Calculated properties

Crystal; Symmetry; System; expt.; Functional; Result
trigonal Cd6Hg2Se5Te3; P3m1, No. 156; -; -; r2SCAN; "density 6.140 g cm⁻³; average nearest-neighbor distance ⟨dNN⟩ 2.705 Å; lattice constant a 4.458 Å; c lattice constant 29.12 Å; average distance from the Hg site to its 4 nearest neighbors 2.733 Å"
Na2IrNi; R3m; -; -; r2SCAN+D3(BJ); "density 6.857 g cm⁻³; average nearest-neighbor distance ⟨dNN⟩ 2.581 Å; lattice constant a 4.098 Å; c lattice constant 14.83 Å; average distance from the Na site to its 6 nearest neighbors 2.861 Å"
hexagonal Pt3Al; P-6m2, No. 187; -; Pt3Al (phase not stated): density = 17.453 g/cm³ (X-ray); r2SCAN; "density 16.96 g cm⁻³; average nearest-neighbor distance ⟨dNN⟩ 2.597 Å; lattice constant a 2.836 Å; c lattice constant 8.604 Å; average distance from the Pt site to its 12 nearest neighbors 2.803 Å"
tetragonal CdAl2GeN4; I-42m, No. 121; -; -; r2SCAN; "density 5.238 g cm⁻³; average nearest-neighbor distance ⟨dNN⟩ 1.923 Å; lattice constant a 4.621 Å; c lattice constant 8.759 Å; average distance from the Cd site to its 4 nearest neighbors 2.209 Å"
rhombohedral Zr2VCr; R-3m, No. 166; -; -; PBEsol; "density 6.866 g cm⁻³; average nearest-neighbor distance ⟨dNN⟩ 2.800 Å; lattice constant a 4.585 Å; c lattice constant 22.75 Å; average distance from the Cr site to its 8 nearest neighbors 2.820 Å"
trigonal RbZnBiF6; P312, No. 149; -; -; r2SCAN; "density 4.548 g cm⁻³; average nearest-neighbor distance ⟨dNN⟩ 2.159 Å; lattice constant a 5.821 Å; average distance from the Zn site to its 6 nearest neighbors 2.044 Å"
cubic calcium metasilicate perovskite; Pm-3m, No. 221; -1% uniaxial strain along [001]; CaSiO3 (cubic perovskite, Pm-3m): density = 4.258 g/cm³ (298 K, zero-pressure value from equation-of-state fit, DAC X-ray diffraction); r2SCAN; "density 4.253 g cm⁻³; average nearest-neighbor distance ⟨dNN⟩ 1.927 Å; minimum first-shell coordination distance d_min of Ca 2.516 Å; distance from Ca to its farthest first-shell neighbor 2.533 Å; average transverse strain 0.310 %"
cubic Y6Al2N; Fm-3m, No. 225; -; -; r2SCAN; "density 4.510 g cm⁻³; average nearest-neighbor distance ⟨dNN⟩ 2.583 Å; lattice constant a 9.604 Å; average distance from the N site to its 6 nearest neighbors 2.350 Å"
Ag2CdSnS4; I-42m; -; Ag2CdSnS4 (orthorhombic, Cmc21): density = 4.9521 g/cm³ (X-ray density); r2SCAN; "density 4.857 g cm⁻³; average nearest-neighbor distance ⟨dNN⟩ 2.471 Å; lattice constant a 5.738 Å; c lattice constant 11.94 Å; average distance from Ag to its 4 nearest neighbors 2.548 Å"
Ga4Te3Se; Pm; -; -; rVV10; "density 5.090 g cm⁻³; average nearest-neighbor distance ⟨dNN⟩ 2.572 Å; lattice constant a 7.085 Å; b-axis length 4.100 Å; c lattice constant 8.641 Å; angle between the a and c axes of the conventional cell 105.7 deg"
tetragonal lithium aluminum selenide; I-42d, No. 122; -; -; r2SCAN; "density 3.434 g cm⁻³; average nearest-neighbor distance ⟨dNN⟩ 2.436 Å; lattice constant a 5.870 Å; c lattice constant 10.77 Å; average distance from the Li site to its 4 nearest neighbors 2.557 Å"
tetragonal tin(II) telluride; P42/mmc, No. 131; -; SnTe (Fm-3m): density = 6.44 g/cm³; PBEsol; "density 5.770 g cm⁻³; average nearest-neighbor distance ⟨dNN⟩ 2.974 Å; lattice constant a 4.022 Å; c lattice constant 8.763 Å; average distance from the Sn site to its 4 nearest neighbors 2.974 Å"